Calculated properties

Q: What does ωB97M-V//ωB97X-D3(BJ) give for gaseous InCl3(CO) (name: carbonyltrichloroindium)?
A: The adiabatic minus vertical energy of the anion (relaxed anion is a loose complex of fragments) is -1.59 eV.